DFT results

With r2SCAN+rVV10, we obtain for the reaction O-H* + O-Al(acac)2* → (O)2Al(acac)* + Hacac (later ligand exchange; following O-H* + Al(acac)3 → O-Al(acac)2* + Hacac; the grafted Al is bonded to one O of the surface) on amorphous SiO2 with a surface OH density of 4.1 nm⁻² (1.45 nm² cell) (remark: one patch of a glass that a learned potential made; so low a frequency is only rough) a lower limit of the transition-state imaginary vibrational frequency of 79 cm-1.